First-principles data

An N atom (bonded to 4 Ga at 1.94 to 1.96 Å; 3.2 Å from the defect's centre; 4.2 Å into the GaN from the interface at the Ga face (0001) of GaN) at an N vacancy (charge 0; spin moment 1 μB; 4.2 Å into the GaN from the interface at the Ga face (0001) of GaN) in a stack of pseudomorphic Al0.25Ga0.75N layer on a GaN(0001) substrate was studied in PBEsol ΔSCF on HSE06 geometries (remark: atoms' shifts narrowly missed their lab check; one small model of the interface; the alloy is an ordered stand-in), where its initial-state term of the N 1s XPS chemical shift, measured from the mean peak position within the GaN layer of the defect-free model equals 0.04 eV and its screening contribution to the N 1s core-level shift, referenced to the average inside the GaN without the defect equals -0.15 eV.